DFT results

crystal & space group & case & theory & remark & result \\
\hline
wurtzite-derived orthorhombic ZnSnN2 & Pna2_1, no. 33 & (3 2 0) face & r²SCAN+rVV10 & may be polar & surface energy σ 1.91 J/m2 \\
TiSn2 & Fddd & - & r²SCAN+rVV10 & - & ΔHf -0.26 eV/atom \\